First-principles data

- Sc2PdGa9 [P4/mmm]: r2SCAN meta-GGA smallest gallium–gallium separation d_min 2.76 Å, minimum Pd–Ga interatomic distance 2.76 Å, minimum Sc–Ga interatomic distance 2.86 Å
- orthorhombic AuInPt₁₄ [Amm2, No. 38]: r2SCAN meta-GGA 5d-projected electron count per Pt site in the occupied bands 9.0, Pt 5d-band center vs. E_F (occupied states) -3.23 eV, 5d-projected electron count per Au site in the occupied bands 9.6, Au 5d-band center vs. E_F (occupied states) -4.70 eV, 5s-projected electron count per In site in the occupied bands 1.1, In 5s-band center vs. E_F (occupied states) -7.26 eV
- tetragonal Al₃CuLa₂Zn₄ [P4̄m2, No. 115]: r2SCAN meta-GGA mean Bader basin volume V_Bader of La 23.1 Å3, mean Bader basin volume V_Bader of Cu 17.6 Å3, mean Bader basin volume V_Bader of Zn 21.9 Å3, mean Bader basin volume V_Bader of Al 14.8 Å3
- monoclinic BrCs₂HO [P2₁/m, No. 11]: r²SCAN+rVV10 m*_DOS (electrons) 0.38 m_0, CB effective density of states at 300 K 6e+18 cm^-3, energy distance from the lowest conduction band to the next 0.57 eV, hole effective mass 6.7 m_0, hole density-of-states effective mass 12 m_0, effective density of states for holes at T = 300 K 1e+21 cm^-3
- tetragonal Ca₂Ga₃Pd₄Sn [P4̄m2, No. 115]: r2SCAN meta-GGA interband contribution to ε_2 at 3 eV 4.9, interband contribution to ε_2 at 5 eV 5.6
- cubic Mg₃O₄V [Pm3̄m, No. 221]: r2SCAN meta-GGA average spin moment per V atom including induced moments 2.91 μ_B
- Pb6B10O21 [P-1]: r2SCAN meta-GGA ratio of bulk modulus to shear modulus 1.59, longitudinal speed of sound 3.62 km s⁻¹, shear wave velocity 2.12 km s⁻¹, v_m 2.35 km s⁻¹, Debye temperature T_D 302 K, minimum lattice thermal conductivity 0.81 W m⁻¹ K⁻¹
- tetragonal AlCo₂Rh₂Ti₂Zn [P4̄m2, No. 115]: r2SCAN meta-GGA shear modulus G 80.4 GPa, E 211 GPa, Poisson coefficient 0.31, ρ 8.06 g/cc, bulk modulus (K) 186 GPa, universal anisotropy index A^U 0.93
- tetragonal AuBa₃ [P4/mmm, No. 123]: r2SCAN meta-GGA unscreened Drude plasma frequency ħω_p 2.78 eV, lowest principal unscreened plasma frequency 2.52 eV, lowest bulk plasmon energy 7.91 eV, plasmonic figure of merit −ε′/ε″ at 633 nm 0.44, absorptance averaged over the solar spectrum in the opaque limit 46 %, daylight transmission at 10 nm thickness 48 %
- Ca2FeIrO6 [P21/c]: r²SCAN+U ratio of bulk modulus to shear modulus 2.20, longitudinal speed of sound 6.75 km s⁻¹, shear wave velocity 3.59 km s⁻¹, v_m 4.01 km s⁻¹, Debye temperature T_D 531 K, minimum lattice thermal conductivity 1.5 W m⁻¹ K⁻¹
- rhombohedral As₂Cu₃Na₂Rb [R3̄m, No. 166]: r2SCAN meta-GGA electron band mass 0.22 m_0
- tetragonal GaHf₄Ni [I422, No. 97]: r2SCAN meta-GGA g(E_F) 0.99 per eV per atom